Computed values

The band of the bend of OH bonded to Si (mixed with the rock of CH3 bonded to Si; the lower in wavenumber of 2 such; one mode per cell) at the reacting site after the step O-H* + SiMe3(NMe2) → O-SiMe3* + HNMe2 on α-quartz SiO₂(0001) with 9.7 geminal silanols per nm² (slab model with a cell area of 1.4 nm²) was studied in r²SCAN+rVV10 (remark: such values missed their lab check in r2SCAN+rVV10; the product may have lower forms), where its ν̃_harm equals 849 cm^-1.